{"compound": "CdZn3S2Se2", "space_group": "Cmm2, No. 35", "system": "neutral Zn on the Cd site, 32-atom simulation cell, with respect to the elemental phases", "method": "PBE", "remark": "doubtful: it includes the strain energy of another functional's geometry", "formation energy [eV]": -0.57}
{"compound": "MoP", "space_group": "P-6m2, No. 187", "system": "(11-20)-oriented surface, 6.4 Å thin film", "method": "PBEsol", "work function [eV]": 4.61}
{"compound": "AlBN2", "space_group": "R3m, No. 160", "system": "neutral Al on the B site, 28-site supercell", "method": "LDA", "computed widest gap near the Fermi level [eV]": 3.071, "computed gap between filled and empty levels [eV]": 3.071}
{"compound": "LiHS", "space_group": "Pmc21, No. 26", "method": "HSE06", "computed widest gap near the Fermi level [eV]": 4.654, "computed gap between filled and empty levels [eV]": 4.654}
{"compound": "rock-salt RbI", "system": "neutral Rb vacancy, 32-site supercell", "method": "PBE", "net spin moment of the cell [μB]": 0.963, "largest spin moment on one atom [μB]": 0.068}
{"compound": "hexagonal close-packed Ti", "system": "(0001)-oriented surface, 9.2 Å thin film", "method": "PBE", "density of states within about 0.2 eV of the Fermi level [states/eV per atom]": 1.695}
{"compound": "RhCuAl4", "space_group": "I422, No. 97", "system": "(100)-oriented surface, 6.0 Å thin film", "method": "PBEsol", "remark": "doubtful", "surface energy [J/m2]": 1.73}
{"compound": "MoSSe", "space_group": "P3m1, No. 156", "system": "Bi dopant on a Se site (site 2 of 4), 1/12 substitution", "method": "rVV10", "computed gap between filled and empty levels [eV]": 0.000}
{"compound": "BP", "space_group": "P63/mmc, No. 194", "system": "sheet, 1 monolayer", "method": "vdW-DF-cx", "ionization energy [eV]": 5.17}
{"compound": "NbMo", "space_group": "I41/amd", "system": "(110) surface, 9.0 Å film", "method": "PBE", "computed band gap [eV]": 0.00}
{"compound": "Ni", "space_group": "Fm-3m, No. 225", "method": "PBEsol", "net magnetic moment [μB/atom]": 0.65, "observed": "saturation moment per atom = 0.6 μB (fcc)"}
{"compound": "OsRuAl4", "space_group": "C2/m, No. 12", "system": "neutral Ru on the Os site, 36-atom simulation cell, with respect to the elemental phases", "method": "PBE", "remark": "doubtful: it includes the strain energy of another functional's geometry", "formation energy [eV]": -0.32}